{"formula": "ordered Si0.75Ge0.25O2", "sg": "C2", "case": "substitutional Al impurity at the Si site (site 1 of 2), on 1 of 12 sublattice sites", "xc": "DFT (PBE)", "M_tot per cell [Bohr magnetons]": 1, "largest on-site spin moment [Bohr magnetons]": 0.187}
{"formula": "HfTiSi2O8", "sg": "I-4m2", "case": "P substituting for O (site 2 of 2), 1 in 24", "xc": "vdW-DF-cx", "M_tot per cell [Bohr magnetons]": 1, "largest on-site spin moment [Bohr magnetons]": 0.658}